First-principles data

[PET-OMAD-S (machine-learned potential)] HfZr in P-6m2, -4.5% biaxial strain in the (0001) plane (remark: without LO-TO splitting): ω_max(Γ) = 136 1/cm
[MACE-MPA-0 (machine-learned potential)] PtNiAl2 in P21, +0.8% biaxial strain in the (010) plane: E_strain = 1.525 meV atom⁻¹, mean in-plane stress σ∥ (positive = tensile) = 2.204 GPa
[PBE+D4] In2AlNSb2 in P3m1: calculated energy band gap = 0.00 eV
[PBE+D3(BJ)] VPtSSe₃ in P3m1, (0001) plane strained biaxially by -1.6%: total magnetic moment per atom = 0.18 μB/atom